Calculations on a neutral Sc vacancy (site 1 of 3) in Sc3InAlN5 in Imm2 (30-atom cell, from the pure elements) with MACE-MPA-0+D3(BJ) (machine-learned potential) yield an energy of formation of 7.75 eV. Calculations on a neutral Al vacancy (V_Al) in wurtzite AlAs in P6₃mc, No. 186 (aluminum-rich, 72 atoms/cell) with PBEsol (remark: doubtful) yield an energy of formation of 3.91 eV.